Simulation summary

HSE06 run on CSi5 (P2/m), Sb_{Si} (site 3 of 5), sublattice concentration 1/20 finished: ΔE_sub = 0.91 eV
SevenNet-0 (machine-learned potential) run on Fe2Pt3V (P4/mmm) finished: volume = 13.8 Å3/atom
BEEF-vdW run on Sr2Ir3PtGa4 (P-4m2), Li substituting for Ga (site 1 of 3), 1 in 16 finished: electronic density of states near the Fermi level (within about 0.4 eV) = 0.366 states/eV per atom
rVV10 run on MnS4Sb2 (P-1), P_{S} (site 4 of 4), sublattice concentration 1/16 (remark: not the ground state) finished: M_tot per cell = 19 Bohr magnetons, maximum local spin moment = 4.250 Bohr magnetons